Computed values

Q: What does HSE06 give for a (11-20) slab of TiRhZn (P-3m1) (film thickness 6.5 Å)?
A: The calculated bandgap is 0.00 eV.